| formula | case | theory | result |
|---|---|---|---|
| AlAs | Fe_i defect, neutral defect with 2 unpaired electrons | r2SCAN | distance from Fe to Al (the 4 nearest Al) 2.50 Å; stretching force constant between Fe and Al (the 4 nearest Al) 2.5 eV/Å²; distance from Fe to As (the 6 nearest As) 2.84 Å; stretching force constant between Fe and As (the 6 nearest As) 0.7 eV/Å² |
| AlN | Fe_i defect, defect charge +1, spin magnetic moment 3 μB | r2SCAN | distance from Fe to Al (the 4th to 6th nearest Al) 2.43 Å; stretching force constant between Fe and Al (the 4th to 6th nearest Al) 4.9 eV/Å² |